DFT-PBEsol predicts that the neutral As vacancy (VAs) (next to 2 B and 2 Ga) in InGa4BAs6 (P-4m2, no. 115) (relative to the pure elements, supercell of 24 atoms) (remark: doubtful: the cell isn't fully relaxed) has a defect formation enthalpy ΔHf of 3.04 eV. DFT-PBEsol predicts that P on the Se site (PSe) in CdAl2S3Se (P1, no. 1) (site fraction 1/5) has a computed energy of the lowest unoccupied state relative to the highest occupied state of 0.802 eV. HSE12+SOC gives CaWO4(010) (P2/c, no. 13) (5.8 Å thick film) an E_vac − E_CBM of 2.42 eV. AM05 gives ScZrS(100) (P4/nmm, no. 129) (7.2 Å thick film) (remark: doubtful: it includes the strain energy of another functional's geometry) an E_surf of 1.54 J/m^2.